three-coordinate fluorine with a neighboring titanium atom in HfO2 at a relative chemical potential Δμ(O) of −4.5 eV / VASP (PBEsol, Makov-Payne) / trap depth of the first electron 1.13 eV / ionic relaxation energy for the first excess electron 0.801 eV / E_binding 0.0506 eV